First-principles data

crystal	space group	system	theory	result
monoclinic Sr$_{11}$YTi$_{8}$O$_{28}$	Cm	-	r2SCAN+rVV10	shear modulus 85 GPa; Young's modulus 215 GPa
triclinic Cd$_{8}$Zn$_{23}$InNTe$_{31}$	P1	-	HSEsol	magnetic moment 0.00 μB per atom
monoclinic TlZnB$_{5}$O$_{10}$	P2$_{1}$/c	(11$\bar{1}$) surface	r2SCAN meta-GGA	ionization energy 6.38 eV
monoclinic ordered Mg$_{0.75}$Zn$_{0.25}$O	C2/m	-	evGW0 from r2SCAN	least direct gap by evGW0 5.81 eV